Simulation summary

Crystal & Space group & System & Functional & Remark & Result \\
\hline
Sr3Lu(BO3)3 & P1 & - & HSE06 & - & calculated smallest valence-to-conduction band separation at the same k-point 5.88 eV; mass density 4.74 g/cm3; formation energy ΔE$_{cp}$ relative to the most competing phases 13 meV atom⁻¹ \\
WCo$_3$Ge$_4$ & R3 & - & r2SCAN & the magnetic order is undecided & max. atomic moment 1.07 μ_B; μ_0M_s 0.32 T; spin polarization ratio at the Fermi energy (absolute value) 36 %; magnetic energy difference ΔE = E$_{other}$ − E$_{FM}$ (lowest-energy other order) 3 meV per magnetic atom \\
SrY$_{15}$In$_{15}$SiO$_{48}$ & P1 & - & HSE06 & - & mass density 6.41 g/cm3 \\
Pb$_2$Bi$_2$O$_4$Se & I4/mmm & - & r2SCAN+rVV10 & - & shear modulus of elasticity 20 GPa; Young modulus 53 GPa \\
LuMn26Co27 & R3m & - & r2SCAN & - & formation energy per atom -0.09 eV/atom \\
ZnTe$_2$ & P-42$_1$m & - & HSE06 & - & calculated smallest valence-to-conduction band separation at the same k-point 1.86 eV \\
Ag$_2$GaAlO$_4$ & Pc & - & HSE06 & - & net spin moment 0.00 Bohr magnetons per atom \\
Zr7MoN8 & Fm-3m & (100) surface, slab: large & r2SCAN & - & r²SCAN adsorption energy of H -0.67 eV \\
YGeTe & P-3m1 & spin-restricted & r2SCAN+rVV10 & - & incompressibility 33 GPa \\
Cs$_2$Ta$_3$W$_3$Te$_4$S$_8$ & Pmm2 & - & r2SCAN & - & formation energy per atom -0.96 eV/atom \\
BaIr$_2$B$_2$ & I4/mmm & - & r2SCAN & - & formation energy per atom -0.60 eV/atom \\
FeNi$_4$N & Cmmm & - & r2SCAN & the magnetic order is undecided & net spin moment 0.00 Bohr magnetons per atom \\
Be$_{11}$NiSe$_{12}$ & Fdd2 & - & HSEsol & - & max. atomic moment 1.41 μ_B; μ_0M_s 0.00 T \\
Mg$_4$ZnO$_5$ & Cmmm & - & HSE06 & - & calculated smallest valence-to-conduction band separation at the same k-point 5.55 eV \\
Mg$_7$Cd$_5$O$_{12}$ & P-3m1 & - & HSE06 & - & calculated band gap 1.58 eV \\
Fe3Co14Ni6B6 & R-3m & (0001) surface & BEEF-vdW, on RPBE's structures & - & energy of adsorption E$_{ad}$ of hydrogen at the BEEF-vdW level -0.49 eV; OH adsorption energy (BEEF-vdW) -0.43 eV; ΔE_H* − ΔE_OH* (BEEF-vdW) -0.05 eV \\
Sr3Al2F12 & Ia-3d & - & HSE06 & - & calculated band gap 9.52 eV \\
Ni7Zn4Te2 & P4mm & - & r2SCAN & - & formation energy per atom -0.18 eV/atom \\
Li$_{14}$Pt$_5$B$_{10}$C$_{10}$ & R-3m & - & r2SCAN+D4 & - & shear modulus of elasticity 108 GPa; Young modulus 262 GPa \\
CuSiO3 & P63/m & (10-10) surface & r2SCAN+U+rVV10 & - & IP 6.89 eV \\
perovskite ScCrO$_3$ & - & - & r2SCAN+U & - & net spin moment 0.00 Bohr magnetons per atom \\
Cs$_2$Ba$_4$NiZn$_4$Si$_{29}$ (101) & I-4 & spin-restricted & r2SCAN & - & specific surface energy 0.85 J m-2 \\
Cu$_2$BeSiTe$_4$ & Pc & - & r2SCAN & - & net spin moment 0.00 Bohr magnetons per atom \\
antifluorite Rb$_2$O & Fm-3m & - & HSE06 & - & calculated smallest valence-to-conduction band separation at the same k-point 3.36 eV \\
Na$_4$Zn$_3$S$_5$ (001) & Pnma & - & r2SCAN & - & IP 4.08 eV \\
BeAlGe$_2$AsTe & P3m1 & - & r2SCAN+rVV10 & - & shear modulus of elasticity 45 GPa; Young modulus 111 GPa \\
Cu$_8$Pt$_3$IrTe$_7$I$_8$ & Cm & - & r2SCAN & - & formation energy per atom -0.22 eV/atom \\
Ba$_2$ZnSb$_2$ & Ibam & - & the study of doping limits (r2SCAN+rVV10, against HSE06's band edges) & - & n-type doping limit below the conduction band minimum 0.07 eV; p-type Fermi-level pinning energy above the valence-band maximum -0.39 eV \\
NaCaLa4Pt6As6 & R-3 & - & PBEsol & - & incompressibility 101 GPa \\
Al$_2$GeTe$_2$ & P-3m1 & - & HSE06 & - & calculated band gap 1.32 eV \\
Li$_2$YSiN$_3$ & C2/m & - & r2SCAN & - & average volume per atom 11.2 Å^3/atom \\
Sc$_2$TiO$_5$ & Cmcm & - & r2SCAN & - & net spin moment 0.00 Bohr magnetons per atom \\